DFT results

Calculations on Sn2O(CN2) [No. 56] with HSE06 yield a theoretical E_gap of 1.71 eV.
With r²SCAN, we obtain for Li5NbO5 [No. 12] a formation energy from the elements of -2.46 eV atom⁻¹.
Calculations on K2Sn(OH)6 [R-3] with HSE06 yield a net spin moment of 0.00 μB/atom.
Calculations on the (11-20) surface of Ag16PdTa15O48 [R-3] with r²SCAN yield a surface energy of 1.21 J/m^2.
Calculations on Co8Ni23Sn [No. 123] with r²SCAN (remark: the magnetic order is undecided) yield a largest atomic magnetic moment of 2.08 μ_B, a saturation magnetisation μ_0M_s of 1.04 T, a modulus of the electron spin polarization P(EF) of 76 % and a ferromagnetic stabilization energy relative to the lowest competing magnetic order of 56 meV per magnetic atom.
With r2SCAN+rVV10, we obtain for Ag2ZnSiTe2Se2 [C2] a shear modulus of elasticity of 16 GPa and an elastic modulus of 43 GPa.
With r²SCAN, we obtain for the (114) surface of AgAl3As2Te2 [P-4m2] a r²SCAN adsorption energy E_ads of molecularly adsorbed H2 of -0.08 eV.
With r²SCAN, we obtain for Ti6ON [No. 163] (face: (0 0 1)) a γ_(001) for the most stable termination of 1.95 J/m^2 and a work function of the most stable (001) termination of 3.99 eV.